Calculated properties

We ran r2SCAN+rVV10 on MeOH adsorbed on GaN(10-10), with one NH2 on each top Ga and one H on each top N (coverage 1.01 × 10¹⁴ cm⁻², molecular state) and found that its shortest hydrogen bond (O-H···N, from the adsorbate's H to the acceptor) is 1.66 Å, its largest change in O-H bond length on adsorption is 0.059 Å, its largest change in C-O bond length on adsorption is -0.005 Å and its largest change in C-H bond length on adsorption is 0.004 Å.